DFT results

DFT-PBE predicts that Al6P2As3Sb (Cm) ([001] axis strained uniaxially by +0.8%) has a unit-cell edge length a of 6.994 Å, a b-axis lattice constant of 12.11 Å, a unit-cell parameter c of 6.703 Å, a ρ_calc of 3.335 g/cm3, a ⟨dNN⟩ of 2.451 Å and a shortest P nearest-neighbour distance of 2.411 Å. DFT-PBEsol predicts that PCoO3 (P4mm) (under 5 GPa) has a unit-cell edge length a of 3.512 Å, a unit-cell parameter c of 3.893 Å, a ρ_calc of 4.770 g/cm3 and a ⟨dNN⟩ of 1.840 Å.